Simulation summary

r2SCAN+rVV10 gives Fm-3m CaF2(110) on C2/c BiO2(100), fit 3 a work of separation of 0.668 J/m², a shortest distance across of 2.38 Å and an interface dipole of -0.00745 eV.
r2SCAN+rVV10 predicts that monoclinic BiVO4(010)/orthorhombic Bi2TeO6(010) has a work of separation of 1.58 J/m², a shortest distance across of 2.31 Å and an interface dipole of 0.101 eV.
r2SCAN+rVV10 predicts that cubic Ca(100)/orthorhombic CrB(010) has a work of separation of 2.09 J/m², a shortest distance across of 2.54 Å and a contact potential of -2.18 eV.
r2SCAN+rVV10 gives orthorhombic Pd7Se4(100)/hexagonal AlN(11-20) (remark: this method failed a lab check: work of separation) a work of separation of 1.84 J/m².